{"compound": "ordered Hf1.5Zr0.5N", "space_group": "No. 164", "system": "molybdenum replacing zirconium (Mo(Zr)), 1 in 6", "method": "r²SCAN+SOC", "DOS near E_F (about ±0.4 eV) [states/eV per atom]": 0.578}
{"compound": "TaZnAl2", "space_group": "No. 123", "method": "OFR2", "DOS near E_F (about ±0.4 eV) [states/eV per atom]": 0.417}